Simulation summary

With r²SCAN, we obtain for PdCuBiSeS [Cmc21] a near-Fermi-level density of states (DOS, window half-width ≈ 0.2 eV) of 0.556 states/eV per atom.

Calculations on tin ditelluride [P63mc] (+1.5% [0001] uniaxial strain) with r²SCAN+D3(BJ) yield a near-Fermi-level density of states (DOS, window half-width ≈ 0.2 eV) of 0.345 states/eV per atom, an E_strain of 0.277 meV atom⁻¹ and a stress along the uniaxial loading direction (positive for tension) of 0.226 GPa.

Calculations on platinum monoboride [I41/amd] with LDA yield a near-Fermi-level density of states (DOS, window half-width ≈ 0.2 eV) of 0.467 states/eV per atom.

With r²SCAN, we obtain for barium iron oxide (Ba3Fe2O5) [Immm] a near-Fermi-level density of states (DOS, window half-width ≈ 0.2 eV) of 0.183 states/eV per atom, an electron spin polarization in an energy window around EF of -21.21 % and a highest spin magnetic moment among all atomic sites of 3.485 μ_B.

With GGA-PBEsol, we obtain for Ni3Sn [P63/mmc] (+3% uniaxial strain along [11-20]) a near-Fermi-level density of states (DOS, window half-width ≈ 0.2 eV) of 0.627 states/eV per atom, an E_strain of 6.661 meV atom⁻¹ and a stress along the uniaxial loading direction (positive for tension) of 5.438 GPa.

With GGA-PBEsol, we obtain for calcium cobalt arsenide (CaCoAs2) [P4/nmm] (under 6 GPa pressure) a near-Fermi-level density of states (DOS, window half-width ≈ 0.2 eV) of 0.707 states/eV per atom.

Calculations on IrCu6 intermetallic [R-3m] with BEEF-vdW yield a near-Fermi-level density of states (DOS, window half-width ≈ 0.2 eV) of 0.405 states/eV per atom.

With MS1, we obtain for Sc4ZrAg intermetallic [P4/mmm] a near-Fermi-level density of states (DOS, window half-width ≈ 0.2 eV) of 1.317 states/eV per atom.

With LDA, we obtain for ordered Sc2S0.5Se2.5 [C2/m] a near-Fermi-level density of states (DOS, window half-width ≈ 0.2 eV) of 0.138 states/eV per atom.

With GGA-PBEsol, we obtain for Rh3Co intermetallic [P63/mmc] (remark: doubtful) a near-Fermi-level density of states (DOS, window half-width ≈ 0.2 eV) of 1.279 states/eV per atom.

With r²SCAN, we obtain for Zr2Nb2C3 [C2/m] a near-Fermi-level density of states (DOS, window half-width ≈ 0.2 eV) of 0.299 states/eV per atom.

With rev-vdW-DF2, we obtain for W2VS3Se3 [Cm] (-1.5% (100) biaxial strain) a near-Fermi-level density of states (DOS, window half-width ≈ 0.2 eV) of 0.416 states/eV per atom, an E_strain of 3.961 meV atom⁻¹ and an avg. in-plane stress (+ = tension) of -2.159 GPa.

With GGA-PBEsol, we obtain for ordered In1.5Al0.5NAs [Cm] a near-Fermi-level density of states (DOS, window half-width ≈ 0.2 eV) of 0.060 states/eV per atom.

Calculations on ordered Hf1.5Ti1.5Ir [R32] with HSE06 yield a near-Fermi-level density of states (DOS, window half-width ≈ 0.2 eV) of 0.812 states/eV per atom.

With r²SCAN, we obtain for barium yttrium cobalt oxide (BaYCo2O5) [P4/mmm] (ferromagnetic) a near-Fermi-level density of states (DOS, window half-width ≈ 0.2 eV) of 0.479 states/eV per atom, an electron spin polarization in an energy window around EF of -68.03 % and a highest spin magnetic moment among all atomic sites of 2.409 μ_B.

With r²SCAN+rVV10, we obtain for Ir8Ni intermetallic [I4/mmm] (-1.5% [100] uniaxial strain) a near-Fermi-level density of states (DOS, window half-width ≈ 0.2 eV) of 1.030 states/eV per atom.

Calculations on LuRhIn5 [P4/mmm] (on the lattice of ScRhIn5) with LDA+U+SOC yield a near-Fermi-level density of states (DOS, window half-width ≈ 0.2 eV) of 0.314 states/eV per atom.

Calculations on W5Nb intermetallic [P4/mmm] with LDA yield a near-Fermi-level density of states (DOS, window half-width ≈ 0.2 eV) of 0.435 states/eV per atom.

Calculations on Au3TaTe4 [P-42m] (+2% biaxial strain in the (001) plane) with GGA-PBEsol yield a near-Fermi-level density of states (DOS, window half-width ≈ 0.2 eV) of 0.123 states/eV per atom, an E_strain of 3.593 meV atom⁻¹ and an avg. in-plane stress (+ = tension) of 1.016 GPa.

Calculations on ordered SrZn1.5Cd2.5 [P-4m2] (fixed Sr2Zn3Al5 cell) with WC (remark: doubtful) yield a near-Fermi-level density of states (DOS, window half-width ≈ 0.2 eV) of 0.494 states/eV per atom.

With r²SCAN, we obtain for zirconium tungsten nitride (Zr4WN5) [R-3m] a near-Fermi-level density of states (DOS, window half-width ≈ 0.2 eV) of 0.392 states/eV per atom.

With r²SCAN, we obtain for PtNi4Al5 intermetallic [P4/m] a near-Fermi-level density of states (DOS, window half-width ≈ 0.2 eV) of 0.387 states/eV per atom.

Calculations on RuNiPtGa intermetallic [F-43m] with optB88-vdW+SOC yield a near-Fermi-level density of states (DOS, window half-width ≈ 0.2 eV) of 1.424 states/eV per atom.

Calculations on SrCd2Sn2 intermetallic [P21/m] (fixed SrZn2Sn2 cell) with GGA-PBEsol yield a near-Fermi-level density of states (DOS, window half-width ≈ 0.2 eV) of 0.183 states/eV per atom, a G_VRH of 26.19 GPa, a Young's modulus (Voigt–Reuss–Hill average) of 71.66 GPa, a Poisson's ratio (Hill) of 0.368, a longitudinal sound speed in the polycrystalline material of 4.037 km/s and a transverse elastic wave velocity in the polycrystal of 1.844 km/s.